Cd3SnS2Te2 [P4/mmm], at 2 GPa | DFT-r2SCAN | volume strain εV -3.218 %
AgLiCuS2 [I-4m2], at 4 GPa | DFT-PBEsol | volume strain εV -5.223 %
hexagonal Pt2Au2CdGe [P-6m2, hexagonal], at 1.5 GPa | DFT-PBE | volume strain εV -1.048 %
Ga5AlP2As4 [R3], at 6 GPa | DFT-PBEsol | volume strain εV -6.663 %
rhombohedral Ru2CoIrSi8 [R3m, rhombohedral], at 3 GPa | DFT-PBEsol | volume strain εV -1.559 %
hexagonal CoSe [P63/mmc, hexagonal], at 1.5 GPa | DFT-PBEsol | volume strain εV -0.922 %
γ-TiCu [P4/nmm, tetragonal], at 10 GPa | DFT-PBEsol | volume strain εV -5.862 %
hexagonal HfZr [P-6m2, hexagonal], at 3 GPa | DFT-PBEsol | volume strain εV -2.657 %
hexagonal In2PCl [P-6m2, hexagonal], at 4 GPa | rev-vdW-DF2 | volume strain εV -16.19 %
tetragonal BeSO4 [I-4, tetragonal], at 2 GPa | DFT-PBE | volume strain εV -5.756 %
Zr3WMo2N6 [P3m1], at 20 GPa | DFT-r2SCAN | volume strain εV -5.924 %
trigonal Pb2GeSn [P3m1, trigonal], at 1 GPa | DFT-r2SCAN | volume strain εV -2.502 %